Computed values

When gaseous SiH(OH)2⁻ (singlet, anion of: hydridodihydroxosilicon) is calculated with ωB97X-D3(BJ), the vibrational zero-point energy is 0.948 eV, the harmonic wavenumber of the lowest-frequency vibration is 212 cm^-1 and the highest harmonic vibrational frequency is 3922 cm^-1.
We ran HISS on a vacant O site with 2 N occupying 2 adjacent O sites, near the amorphous Al₂O₃/amorphous InGaZnO₄ interface (depth in a-InGaZnO₄ = 0.2 Å, relative to interface 1) (remark: one site in one model; includes a wider rearrangement of the stack; an unsure charge correction; the same calculation in HSE06 missed its lab check) and found that its ε(+4/0) − E_VBM, a-InGaZnO₄ is 3.11 eV.
We ran r²SCAN + harmonic transition-state theory on carbon diffusing interstitially in Nb (Im3̄m, no. 229) (remark: this method missed its lab check on diffusivities) and found that its base-10 logarithm of the diffusivity D (m²/s) at 100 °C is -25.1, its base-10 logarithm of the diffusivity D (m²/s) at 400 °C is -16.8, its base-10 logarithm of the diffusivity D (m²/s) at 800 °C is -13.0, its apparent activation energy of the diffusion coefficient at 400 °C is 1.37 eV and its log₁₀[D₀/(m² s⁻¹)] at 400 °C is -6.6.
When the reaction O-[C3H9Si]* + Hf(NMe2)4 → O-Hf(NMe2)3* + [C3H9Si]NMe2 (Hf(NMe2)4 = tetrakis(dimethylamido)hafnium) at a full inhibitor layer of (diethylamino)trimethylsilane (bound by SiMe3(NEt2) + H* → SiC3H9* + C4H11N; 2.5 per nm²) on a-HfO₂ (6.7 OH/nm²) (1.19 nm² supercell) is calculated with rev-vdW-DF2//r²SCAN+rVV10 (remark: not checked against measurements; one patch of a glass that a learned potential made; other bonds change too), the ΔE_r for forming the adsorbed products from the non-interacting reactants is -0.11 eV and the reaction energy from the separated reactants to the separated products is -0.10 eV.